orthorhombic La$_5$NiSn$_2$ (Pbam) by r2SCAN → mean Bader atomic volume of lanthanum 27.7 Å3, mean Bader atomic volume of nickel 30.4 Å3, mean Bader atomic volume of tin 42.9 Å3